{"compound": "amorphous Ga-Zn-O with Ga:Zn = 2:1", "system": "Zn atom (neighbours O at 1.90, 1.98 and 2.04 Å; H at 1.72 Å; nearest metal Ga at 2.91 Å; 1.72 Å from the defect) at interstitial H (charge -1; as H on metal; nearest metals Zn at 1.7 Å, Zn at 1.7 Å, Ga at 2.5 Å, Ga at 3.1 Å and Ga at 3.3 Å)", "method": "r²SCAN ΔSCF", "remark": "not checked against measurements; a learned potential made the glass; usually not the lowest form at this charge; includes a lasting rearrangement of the glass; without the cell's charged background, about 0.2 eV higher per unit of positive charge", "core-level Zn 2p binding-energy shift (relative to its element's mean in the defect-free film) [eV]": 0.13}
{"compound": "reaction Mo((CH3)3CNH)((CH3)3CN)N* → Mo((CH3)3CN)2N* + H* on Mo/N-terminated β-Mo2N(001)", "method": "harmonic transition-state theory on RPBE//rev-vdW-DF2", "remark": "the program warned about an electronic state; the barrier may be far too high, as the path may not begin at the reactant's lowest pose", "log10 of the forward rate constant in s⁻¹ (200 °C)": 0.1, "log10 of the forward rate constant in s⁻¹ (300 °C)": 2.4, "log10 of the forward rate constant in s⁻¹ (400 °C)": 4.1, "log10 of the backward rate constant in s⁻¹ (300 °C, per site at unit coverages)": 3.3}
{"compound": "the aqueous cleavage of the Sn-O bond of Sn(OH)3-OSn(OH)3 (a cluster model of SnO2) by water (helped by NH3)", "system": "3 further explicit waters, etchant at 1 mol/L, hydrolysis", "method": "r²SCAN-D4/SMD//B3LYP-D4", "remark": "this method missed its lab check; the metal has fewer neighbors than in many solids, so may react far more easily than its film; the metal may hold too few waters; ωB97M-V's barriers on metals are below measured ones; forms with a further bridge, which can be much lower, were left out", "Gibbs energy barrier at 25 °C (largest rise from the reactants or any minimum reached first) [kJ/mol]": 48.1, "log10 of the Eyring rate per bond in s⁻¹ (25 °C, 1 mol/L of etchant)": 4.4}
{"compound": "loss of one O atom from adsorbed HCHO to the Mo(110) surface, leaving CH2* and O*, at a chlorine precoverage of 8.9 atoms per nm²", "system": "surface cell area 1.12 nm²", "method": "r²SCAN+rVV10//rev-vdW-DF2", "remark": "the same calculation in rev-vdW-DF2 missed its lab check on clean surfaces' barriers; the layer rearranges into a higher form than its reference, and a lower one may exist; any barrier to entering the layer is left out", "energy of the transition state relative to the gas-phase reactant [eV]": -0.37}
{"compound": "monolayer In2SSe2 in the α-In2Se3 structure with atomic sequence Se–In–S–In–Se from bottom to top", "system": "uniform P reversal with clamped lattice, initial state with the 4-coordinated metal below and the 6-coordinated metal above, s the all-atom path length", "method": "r²SCAN+rVV10", "remark": "not checked against measurements", "electrostatic potential step at s = 2.19 Å (vacuum above minus below) [V]": -0.39, "electrostatic potential step at s = 2.45 Å (vacuum above minus below) [V]": 0.00}
{"compound": "hydroxylated α-cristobalite SiO2(101) with 4.9 single silanols per nm²", "system": "reaction O-Mn(iPr-amd)* + N2H4 → O-Mn(NHNH2)* + HiPr-amd (co-reactant's ligand exchange; following O-H* + Mn(iPr-amd)2 → O-Mn(iPr-amd)* + HiPr-amd; the grafted Mn is bonded to one O and one OH of the surface; iPr-amd = N,N'-diisopropylacetamidinato), 1.63 nm² surface cell", "method": "ωB97M-V//r²SCAN+rVV10", "remark": "not checked against measurements", "adsorption energy before reaction (negative if bound) [eV]": -1.12, "reaction energy (from the separated reactants to the separated products) [eV]": 0.87, "reaction energy (from the separated reactants to the adsorbed products, before desorption) [eV]": -0.45, "desorption energy of the gaseous product [eV]": 1.32}
{"compound": "perovskite SrZrO3 with 1 Zr for Sr and 1 Sr vacancy in 8 formula units", "system": "lowest arrangement found, stress-free, space group Pmm2, pseudocubic axes a ≤ b ≤ c", "method": "DFT (LDA)", "remark": "the same calculation in PBEsol on the r2SCAN+rVV10 structure missed its lab check", "optical permittivity along a": 4.74, "optical permittivity along b": 4.63, "optical permittivity along c": 4.66}
{"compound": "TiSi2 (titanium disilicide)", "space_group": "P6_222", "system": "C40, tension ∥ [2-1-10], all other σij = 0", "method": "DFT-PBEsol", "true tensile stress (at 15% tensile strain) [GPa]": 26.6, "true tensile stress (at 16.1% tensile strain) [GPa]": 26.7, "true tensile stress (at 17.5% tensile strain) [GPa]": 26.5, "true tensile stress (at 20% tensile strain) [GPa]": 25.8}
{"compound": "cubic Y2O3", "space_group": "Ia-3", "system": "Pt migration by the interstitial mechanism, path: the lowest for long-range travel, charge 0", "method": "DFT-HSE06", "remark": "not checked against measurements", "lowest principal value of the saddle's elastic dipole less the ground state's orientation average (positive if it expands the crystal) [eV]": -17.4, "middle principal value of the saddle's elastic dipole less the ground state's orientation average (positive if it expands the crystal) [eV]": -7.3, "highest principal value of the saddle's elastic dipole less the ground state's orientation average (positive if it expands the crystal) [eV]": 2.3}
{"compound": "monoclinic hafnium dioxide", "system": "hafnium-site scandium neighboring oxygen-site sulfur, lowest-energy structure taken separately for each charge", "method": "DD-r²SCAN", "remark": "not checked against measurements", "transition level above valence band (+1/-1) [eV]": 2.75, "pressure coefficient of the transition level's height above the valence band (+1/-1) [meV/GPa]": -1, "pressure coefficient of the transition level's depth below the conduction band (+1/-1) [meV/GPa]": 9}
{"compound": "product complex of the gas-phase protolysis Pt(CH3)3Cp + HBr → Pt(CH3)3Br + CpH", "system": "singlet state", "method": "ωB97X-D3(BJ)", "H-C distance (bond that the reaction forms) [Å]": 1.10, "H-C Mayer bond order (bond that the reaction forms)": 0.92}
{"compound": "reaction Ni(Me-amd)2* → Ni(CH3NC(CH3)NCH2)(Me-amd)* + H* on Ni/Si-terminated NiSi(111) precovered with 5.2 Cl per nm²", "system": "1.54 nm² cell, Me-amd: N,N'-dimethylacetamidinate", "method": "harmonic transition-state theory on rev-vdW-DF2", "remark": "this method missed its lab check on clean surfaces' barriers; the layer rearranges into a higher form than its reference, and a lower one may exist; the search may have missed a lower arrangement of the layer; may be too fast, as any rise to the separated fragments isn't counted", "log10 of the forward rate constant in s⁻¹ (200 °C)": 2.5, "log10 of the forward rate constant in s⁻¹ (300 °C)": 4.3, "log10 of the forward rate constant in s⁻¹ (400 °C)": 5.6, "log10 of the reaction probability per collision from the gas (300 °C, if the layer doesn't block it)": 0.0}
{"compound": "Ru at the Σ27 (115)[1-10] symmetric tilt grain boundary in fcc Cu", "system": "substituting for Cu, 3.01 solute atoms per nm²", "method": "r²SCAN + Landauer transport", "remark": "this method missed its lab check on pure metals' clean boundaries; may depend on the cell's size; may not be converged", "specific resistance added to the clean boundary's [fΩ m²]": 0.193, "specific resistance [fΩ m²]": 0.315, "mean electron reflection probability [%]": 26.2, "Landauer conductance per area [×10¹⁵ S/m²]": 0.8331}
{"compound": "free-standing ZrO2 slab (parent phase: polar orthorhombic Pca21, orientation: (111), cation layers: 6)", "system": "polar axis c, with 1 × (OH⁻ added on the positive face and H⁺ added on the negative face), doped with 1 Ge for Zr per 46 Å² cell, dopants in the middle layers", "method": "r²SCAN+rVV10", "remark": "not checked against measurements", "mean effective coordination number of Ge": 5.4, "mean bond length of Ge [Å]": 1.918, "mean Bader charge of Ge [e]": 2.48, "mean change in the bond vectors far from the dopants [Å]": 0.02}
{"compound": "the gas-phase protolysis SiHFI2 + HF → SiF2I2 + H2", "method": "r²SCAN-D4//ωB97X-D3(BJ)", "reaction enthalpy at 298 K [kJ/mol]": -137.3}
{"compound": "β-Si3N4(0001) surface with 6.0 NH2/nm² and 6.0 NH/nm²", "system": "reaction N-H* + SiHMe3 → N-SiMe3* + H2 (first ligand exchange), 1.50 nm² supercell", "method": "r²SCAN+rVV10", "zero-point correction to the activation barrier (from the adsorbed state) [eV]": -0.11, "zero-point correction to the transition-state energy (relative to the separated reactants) [eV]": -0.09, "zero-point correction to the adsorption energy before reaction [eV]": 0.03, "zero-point correction to the reaction energy (from the separated reactants to the separated products) [eV]": -0.19}
{"compound": "hydroxyl-covered monoclinic ZrO2(001) with a bridging OH density of 7.5 × 10¹⁴ cm⁻²", "system": "C atom (in C4H10AlO; bonded to 3 H and Al) of the adsorbed product of the step O-H* + AlMe2(OiPr) → O-AlMe(OiPr)* + CH4, surface concentration Γ = 0.93 nm⁻²", "method": "r²SCAN on r²SCAN+rVV10 geometries", "remark": "the product may have lower forms", "Bader charge of C (ground state) [e]": -0.72, "Bader charge of C (with the core hole, counting its charge) [e]": -1.34, "adsorbate's gain of Bader electrons with the core hole (which overstates the charge transfer)": 0.12}
{"compound": "clean W(110)", "system": "C atom (bonded to 3 H and N; one of 6 alike) of intact adsorbed HfCp(NMe2)3, surface concentration Γ = 0.88 nm⁻²", "method": "r²SCAN on r²SCAN+rVV10 geometries", "remark": "partly dissociated, with a bond stretched by over 18%", "Bader charge of C (ground state) [e]": 0.35, "range of the initial-state C 1s shifts over the like atoms (highest less lowest) [eV]": 0.51}
{"compound": "gas-phase abstraction reaction of NbF5 with GeH3 to give NbF4 and GeH3F", "method": "ωB97M-V//ωB97X-D3(BJ)", "remark": "this method missed its lab check on transition metals' reaction enthalpies", "reaction enthalpy at 298 K [kJ/mol]": -22.0, "Gibbs energy of reaction at 100 °C and 1 bar [kJ/mol]": -27.9, "Gibbs energy of reaction at 200 °C and 1 bar [kJ/mol]": -29.6, "Gibbs energy of reaction at 300 °C and 1 bar [kJ/mol]": -31.2, "Gibbs energy of reaction at 400 °C and 1 bar [kJ/mol]": -32.8}
{"compound": "amorphous In-Ga-Zn oxide (In:Ga:Zn = 3:1:1)", "system": "Ga atom (bonded to 6 O; to 5 O without the defect; 3.98 Å from the defect) at an O vacancy with one H 2.2 Å away (charge -1; as H on metal; the missing O was bonded to 4 In; the metals nearest to the vacant site are In at 1.8 Å, In at 2.0 Å, In at 2.4 Å, In at 2.6 Å and In at 3.7 Å)", "method": "HSE06 on r²SCAN geometries", "remark": "such values missed their lab check; a learned potential made the glass; it may ionize in a larger cell; metals trap two of the electrons, and in HSE06 such forms are almost never as stable as charge +1", "quadrupole coupling C_Q of ⁷¹Ga [MHz]": -12.3}
{"compound": "initially bare monoclinic WO3(001), after replacing 0.9 O per nm² by S", "system": "1.08 nm² cell", "method": "HSE06//r²SCAN+rVV10", "shift of the vacuum level from the unmodified surface (against the potential deep in the slab) [eV]": -0.26}
{"compound": "Cu(CH3CH(CH2)CH3)* → Cu* + CH3CH(CH2)CH3* on the Al/Cu-terminated θ-CuAl2(101) surface", "method": "harmonic transition-state theory on optB88-vdW//rev-vdW-DF2", "remark": "the same calculation in rev-vdW-DF2 missed its lab check on barriers; the surface itself rearranges; only an estimate, as no saddle converged", "log10 of the backward rate constant in s⁻¹ (300 °C, per site at unit coverages)": 10.4}
{"compound": "antipolar orthorhombic (Pbca) Hf0.5Zr0.5O2 with Ge on 3.12% of the cation sites and Ce on 3.12% of the cation sites", "system": "stress-free, one quasi-random Hf15Zr15GeCeO64 cell", "method": "DFT-PBEsol", "remark": "not checked against measurements", "energy relative to the polar Pca21 phase [meV per formula unit]": 1.8}
{"compound": "wurtzite AlN", "space_group": "P63mc", "system": "Si on Al's site next to interstitial N, charge -1, spin 1/2, about C1 symmetry, nucleus: Si with 4 N at 1.71 to 1.85 Å, part of the defect and with the most spin", "method": "r²SCAN on HSE06 geometries", "remark": "this charge is never the stable one; the isotropic part lacks core polarization", "isotropic ²⁹Si hyperfine coupling a [MHz]": -337, "axial ²⁹Si hyperfine coupling b (A∥ = a + 2b) [MHz]": -29.7}
{"compound": "reaction Co(iPr-dad)2(g) + 4 SiH3Cl(g) → CoSi2(s) + 2 CH3CCH(g) + 2 SiCl2(g) + 3 C2H4(g) + 4 HCN(g) + 10 H2(g)", "system": "iPr-dad: 1,4-diisopropyl-1,4-diazabutadiene", "method": "r²SCAN+rVV10//rev-vdW-DF2", "remark": "this method missed its lab check, putting depositions too far uphill", "electronic reaction energy [eV]": 16.66, "reaction free energy with each gas at 1 bar (200 °C) [eV]": 3.67, "reaction free energy with each gas at 1 bar (300 °C) [eV]": 1.36, "reaction free energy with each gas at 1 bar (400 °C) [eV]": -0.95}
{"compound": "4H-carborundum", "system": "silicon-site vanadium neighboring carbon-site fluorine, 4H polytype, charge 0, spin 1, on the hexagonal site of Si and the quasi-cubic site of C, about Cs symmetry, nucleus: C with 3 Si at 1.85 to 1.87 Å and 1 V at 2.01 Å, 2.01 Å from the atom with the most spin, mean of 2 alike", "method": "DFT-HSE06", "principal ¹³C hyperfine value (smallest in size) [MHz]": -13.6, "principal ¹³C hyperfine value (middle in size) [MHz]": -14.6, "principal ¹³C hyperfine value (largest in size) [MHz]": -15.2, "core-polarization part of the isotropic ¹³C hyperfine coupling [MHz]": 2.49}
{"compound": "ordered In0.5Al0.5P", "space_group": "P-4m2", "system": "indium-site ruthenium, growth conditions chosen to minimise the dopant's formation energy, chemical potentials of -0.72 eV (Ru) and -0.09 eV (In) referenced to the elements", "method": "r²SCAN with HSE06 band edges", "remark": "an unsure finite-size correction; not checked against measurements", "formation energy with Fermi level at valence band top (charge -3) [eV]": 8.98}
{"compound": "encounter complex of the gas-phase protolysis WOCl4 + CH3CH(CH3)OH → WO(CH3CH(CH3)O)Cl3 + HCl", "system": "singlet state", "method": "ωB97X-D3(BJ)", "H-Cl distance (bond that the reaction forms) [Å]": 2.83, "H-Cl Mayer bond order (bond that the reaction forms)": 0.00}
{"compound": "reaction Al(CH3)2Cl* → Al(CH3)2* + Cl* on Al-terminated Al3Ti(110) precovered with 8.6 CH3 per nm²", "system": "surface cell area 1.4 nm²", "method": "RPBE//rev-vdW-DF2", "remark": "the layer has a lower arrangement that the search missed; the saddle has no imaginary mode on a rigid slab; the surface itself rearranges; the layer rearranges into a lower form than its reference; the layer is metastable; a reactant or product has no intact minimum", "energy of the transition state relative to the gas-phase reactant [eV]": 4.87}
{"compound": "reaction Pt(CH3)3(Cp)* → Pt(CH2)(CH3)2(Cp)* + H* on Si-terminated PtSi(011) (axes b < a < c) precovered with 17.7 Pt per nm²", "system": "surface cell area 1.58 nm²", "method": "r²SCAN+rVV10//rev-vdW-DF2", "remark": "the same calculation in rev-vdW-DF2 missed its lab check on clean surfaces' barriers; an adsorbed state may be short-lived; the barrier may be far too high, as the path may not begin at the reactant's lowest pose", "activation barrier from the adsorbed reactant [eV]": 0.65}
{"compound": "zinc blende ZnS", "space_group": "F-43m", "system": "zinc-site iridium", "method": "DFT-r2SCAN", "distance from the Ir atom to its nearest neighbour, S (charge +2) [Å]": 2.28, "displacement of the Ir atom from the lattice site (charge +2) [Å]": 0.05, "distance from the Ir atom to its nearest neighbour, S (charge 0) [Å]": 2.38, "displacement of the Ir atom from the lattice site (charge 0) [Å]": 0.02, "distance from the Ir atom to its nearest neighbour, S (charge -1) [Å]": 2.33, "displacement of the Ir atom from the lattice site (charge -1) [Å]": 0.35}
{"compound": "Si2CN4 (silicon carbodiimide nitride)", "space_group": "Aea2", "system": "silicon-site lanthanum, Δμ_La = -5.03 eV, Δμ_Si = -2.98 eV, relative to the elemental phases", "method": "r²SCAN with HSE06 band edges + a polaron self-interaction correction", "remark": "the host itself is unstable; the chemical potentials are unsure; not converged with the cell's size; not checked against measurements", "formation energy with Fermi level at valence band top (charge 0) [eV]": 3.51}